Formula & Space group & Case & Method & Remark & Result \\
\hline
Pt$_{2}$Cu$_{3}$La & No. 191 & [1$\bar{1}$00] axis strained uniaxially by +1.6% & vdW-DF2 & - & N(E) within ~0.2 eV of E$_{F}$ 0.271 states/eV per atom \\
orthorhombic NiMnGe & No. 62 & [010] axis strained uniaxially by +3.6% & DFT (PBE) & doubtful & average transverse strain -1.443 % \\
SnHfPb$_{2}$O$_{6}$ & No. 225 & - & PBE0@PBE & - & calculated minimum direct energy gap 4.681 eV \\
VMo$_{3}$Te$_{8}$ & No. 187 & +3% biaxial strain parallel to (0001), zero out-of-plane strain & rev-vdW-DF2 & - & maximum atom-resolved spin moment 0.922 Bohr magnetons; E(ε) − E(0) 19.53 meV per atom; ⟨σ$_{∥}$⟩ (tension positive) 3.948 GPa \\